Rh3Al (I4/mmm, tetragonal)
functional: MS-PBEl
mean density of states in a window of roughly ±0.2 eV centred on EF: 0.627 states/eV per atom
avg. Fermi velocity vF: 2.692 10⁵ m/s

TiNb2CN2 (P-3m1, trigonal)
functional: DFT-PBEsol
mean density of states in a window of roughly ±0.2 eV centred on EF: 0.432 states/eV per atom
G_VRH: 194.0 GPa
E_Hill: 482.1 GPa
C11: 561.6 GPa
C12: 163.2 GPa
C13: 211.5 GPa

V5Si (Cmmm, orthorhombic)
functional: DFT (LDA)
mean density of states in a window of roughly ±0.2 eV centred on EF: 1.003 states/eV per atom

Ni4Au (R-3m, rhombohedral), 6 GPa
functional: MS1
mean density of states in a window of roughly ±0.2 eV centred on EF: 1.067 states/eV per atom
spin polarisation near the Fermi level: -72.06 %
largest local spin magnetic moment μ_spin: 0.826 μ_B

Sc2AuAg3 (P4mm)
functional: DFT-PBEsol
mean density of states in a window of roughly ±0.2 eV centred on EF: 0.389 states/eV per atom
G_VRH: 43.88 GPa
E_Hill: 116.5 GPa
C11: 135.0 GPa
C12: 110.5 GPa
C13: 80.79 GPa

LuCoZn (Imma, orthorhombic), with the lattice vectors of ScCoZn
functional: DFT-r2SCAN
mean density of states in a window of roughly ±0.2 eV centred on EF: 0.544 states/eV per atom

Sc3RuAg2 (P4/mmm), +2% uniaxial strain along [001], other dimensions held
functional: DFT-r2SCAN
mean density of states in a window of roughly ±0.2 eV centred on EF: 0.642 states/eV per atom
strain energy Es: 3.265 meV atom⁻¹
uniaxial stress (+ tensile, − compressive): 2.556 GPa

Ga2NSb (Pmc21, orthorhombic)
functional: HSEsol+SOC
mean density of states in a window of roughly ±0.2 eV centred on EF: 0.119 states/eV per atom

PtZrF6 (R-3, rhombohedral)
functional: EV93
mean density of states in a window of roughly ±0.2 eV centred on EF: 0.896 states/eV per atom

ScZrBi (P4/nmm, tetragonal)
functional: HSEsol
mean density of states in a window of roughly ±0.2 eV centred on EF: 0.645 states/eV per atom

rutile TaO2 (P42/mnm)
functional: rSCAN
mean density of states in a window of roughly ±0.2 eV centred on EF: 0.406 states/eV per atom

LaTaPO (P4/nmm)
functional: DFT-r2SCAN
mean density of states in a window of roughly ±0.2 eV centred on EF: 0.383 states/eV per atom